Calculated properties

hexagonal VN (P$\bar{6}$m2), Si diffusing by the vacancy mechanism, substituting for N, as a complex with a vacant N site; r2SCAN meta-GGA (remark: a structure wasn't relaxed in its final electronic state); net Bader charge of the Si atom in the transition state: -0.32 e; Si magnetic moment at the saddle point: 0.01 μ_B; V$_{rel}$ (saddle point): 14.0 Å3; shortest Si–V separation in the transition-state geometry: 2.18 Å; shortest Si–N separation in the transition-state geometry: 2.67 Å
HfO$_{2}$($\bar{1}$11) (monoclinic, hydroxylated, 2.3 terminal OH nm⁻² + 2.3 bridging OH nm⁻²), C atom (in C8H8O2Ru; bonded to H, 2 C and Ru; one of 4 alike) of the adsorbed product of the step Ru(chd)(CO)3 → Ru(chd)(CO)2* + CO (chd = 1,3-cyclohexadiene), surface coverage 0.76 nm⁻²; HSE06 ΔSCF on r2SCAN+rVV10 geometries (remark: not checked against measurements; the product may have lower forms); core-level C 1s binding-energy shift (relative to C bonded to H, 2 C and Ru in gaseous Ru(chd)(CO)3, C-C 1.43 to 1.51 Å, C-Ru 2.22 Å): -0.81 eV
ZrHfO$_{4}$ (Pc), W$_{\mathrm{Hf}}$–V$_{\mathrm{O}}$ complex, polar orthorhombic phase, Hf and Zr in alternate (001) planes, charge 0, spin 1, on the O site with 2 Hf and 2 Zr at a mean 2.19 Å, about C1 symmetry, nucleus: O with 1 W at 2.07 Å, 1 Hf at 2.12 Å and 1 Zr at 2.12 Å, 2.07 Å from the atom with the most spin; PBEsol on HSE06 geometries; ¹⁷O Fermi contact term: 2.43 MHz; anisotropic part b of the ¹⁷O hyperfine interaction (A∥ = a$_{iso}$ + 2b): 1.98 MHz; quadrupolar coupling constant χ of oxygen-17: 2.34 MHz; ∫(ρ↑ − ρ↓) dV over the atom's Voronoi cell: 0.077 electrons
cuprite Cu$_{2}$O, Mg$_{\mathrm{Cu}}$–V$_{\mathrm{Cu}}$ complex, charge 0, atom: Mg with 4 O at 1.99 to 2.00 Å, part of the defect; HSE06 ΔSCF on r2SCAN geometries (remark: such values missed their lab check, which had only other elements; the frozen core may make Mg's shifts 10 to 20% too large); Mg 2p core-level shift with respect to Mg_Cu in the +1 charge state: -0.91 eV
gaseous SiF2(NCO), name: difluoro(isocyanato)silicon; binary-encounter-Bethe (BEB) theory on G0W0 levels//ωB97X-D3(BJ) (remark: not checked against measurements); E(σ$_{max}$) for electron-impact ionization: 98 eV
GaN, P$_{\mathrm{N}}$–Sc$_{\mathrm{Ga}}$ complex, total magnetic moment 1 μB for q = +1 and 0 μB for q = 0; DD-r2SCAN (remark: the pair isn't bound at some charges; from an extrapolated curve; such barriers missed their lab check, and real ones can be far lower); hole capture barrier E$_{b}$ (classical, CCD, initial charge state q = 0): 0.00 eV; E$_{b}$ (Marcus), hole capture, q = 0: 0.00 eV
gas-phase dissociative ionization e⁻ + YCl2(NHtBu) → YCl2 + NHtBu⁺ (rearranged) + 2 e⁻; B2GP-PLYP-D3(BJ)//ωB97X-D3(BJ) (remark: not checked against measurements); thermochemical threshold at 0 K: 9.02 eV
H-saturated diamond(111) with every topmost C atom capped by one H, etch step (*C)2CH2 → the surface without it + CH2(g) (CH2 leaving; once the site has reacted with 1 H2), periodic slab with a lateral area of 0.88 nm²; r2SCAN+rVV10 (remark: this method missed its lab check on desorption); ΔE$_{r}$ (final state: separated products): 3.70 eV
MgO, Cr$_{\mathrm{Mg}}$, charge +1, spin 3/2, about Oh symmetry, nucleus: Cr with 6 O at 2.02 Å, part of the defect and with the most spin; DD-PBE0 on HSE06 geometries (remark: not checked against measurements); chromium-53 nuclear quadrupole coupling constant (NQCC): 0.00 MHz
the second transition state in the aqueous cleavage of the Si-N bond of Si(OH)3-N(CH3)SiH3 (a cluster model of SiCN) by water (helped by H3PO4), 3 further explicit waters, etchant at 1 mol/L, associative path; at this point: H transfer; ωB97M-V/SMD//B3LYP-D4; WBI of the Si–N bond to the leaving group: 0.41; intrinsic atomic orbital (IAO) charge on the Si center: 1.84 e; partial charge on the leaving nitrogen from intrinsic atomic orbital analysis: -0.78 e
vitreous Hf$_{2}$Si$_{2}$O$_{5}$N$_{2}$, reaction Hf-O + H2 → Hf-H + H-O of one molecule with one Hf-O bond, for cleavage of one typical 2.11 Å bond between the attacked Hf center with 4 O and 2 N ligands and a leaving O shared by 1 Si and 2 Hf at 97 and 100 degrees to that bond; PBE0-D3(BJ) on r2SCAN+rVV10 geometries (remark: the same calculation in r2SCAN+rVV10 missed its lab check on reaction energies; a learned potential made the glass; other bonds change too; the search is unsure in glasses with a metal; the search may have missed a lower form); reaction energy ΔE referenced to the isolated molecule and the bare glass, negative if favorable: 2.35 eV
a-InGaO (In:Ga = 3:1), O atom (bonded to 3 In at 2.03 to 2.08 Å), defect-free, melt-quenched sample 8; r2SCAN with semicore states (remark: such values missed their lab check; a learned potential made the glass); C_Q(¹⁷O): 6.37 MHz
reaction Co(acac)2* + H* → Co(acac)* + Hacac* on Co/Si-terminated CoSi2(110), Hacac: acetylacetone (enol), acac: acetylacetonate; rev-vdW-DF2 (remark: this method missed its lab check; a lower path, on which other bonds change too, may exist; only an estimate, as no saddle converged); activation energy relative to the separately adsorbed reactants: 2.12 eV
single Zr atom adsorbed at an A-type, square-microfaceted step of Ru(0001); transition-state theory on RPBE with PBEsol's prefactor (remark: the same calculation in r2SCAN+rVV10 missed its lab check on barriers); intralayer hop rate per path on the terrace, 25 °C: 1.7e+07 s⁻¹; intralayer hop rate per path on the terrace, 100 °C: 1.8e+08 s⁻¹; intralayer hop rate per path on the terrace, 250 °C: 2.7e+09 s⁻¹; intralayer hop rate per path on the terrace, 400 °C: 1.2e+10 s⁻¹
MoO$_{2}$Br on Si-precovered (17.7 nm⁻²), Si-terminated Mo$_{3}$Si(110), simulation cell of 1.35 nm² in the surface plane; r2SCAN+rVV10//rev-vdW-DF2 (remark: the same calculation in rev-vdW-DF2 missed its lab check on clean surfaces; the surface itself rearranges; the search may have missed a lower arrangement of the layer); energy of adsorption (negative = exothermic): -4.19 eV
loss of the acetylacetonate ligand from Al(CH$_{3}$CH(CH$_{2}$)CH$_{3}$)(acac)* to give Al(CH$_{3}$CH(CH$_{2}$)CH$_{3}$)* and acac* on Al/Ru-terminated RuAl(110), acac: acetylacetonate; harmonic transition-state theory on optB88-vdW//rev-vdW-DF2 (remark: the same calculation in rev-vdW-DF2 missed its lab check on barriers; DFT didn't follow the whole path); log10 k$_{f}$(200 °C) in s⁻¹: 5.0; log10 k$_{f}$(300 °C) in s⁻¹: 6.6; log10 k$_{f}$(400 °C) in s⁻¹: 7.8; log10 of the reverse rate constant in s⁻¹ at 300 °C, per site at unit coverages: 11.3